We ran transition-state theory on rev-vdW-DF2//r²SCAN+rVV10 (no better than guessing on published processes) on the initial uptake of MoOCl4 with no inhibitor on bare Rh(111) versus amorphous SiO2 with 4.1 OH per nm² (precursor at 10 Pa) (remark: this method missed its lab check on sticking probabilities; first steps on ideal surfaces, not a film's selectivity; one patch of a glass that a learned potential made; the slab has a lower form; this approach missed its lab check on selectivity; uptake on Rh(111) may be too high) and found that its lg of the substrate-to-substrate uptake rate ratio, Rh(111) divided by SiO₂, T = 250 °C is 2.3, its lg of the substrate-to-substrate uptake rate ratio, Rh(111) divided by SiO₂, T = 400 °C is 2.9 and its lg of the substrate-to-substrate uptake rate ratio, Rh(111) divided by SiO₂, T = 550 °C is 3.2.